Calculated properties

substrate-free TiO2 film (tetragonal rutile, P42/mnm) with (110) orientation and 4 layers of cations, bare slab subjected to a biaxial strain of -2%
functional: r²SCAN on r²SCAN+rVV10 geometries
remark: not checked against measurements; these methods wrongly put other TiO2 phases below rutile
energy relative to the bulk rutile (P42/mnm) phase without strain: 204.8 meV per cation
energy of the equally strained crystal that it was cut from relative to the bulk rutile (P42/mnm) phase without strain: 60.1 meV per cation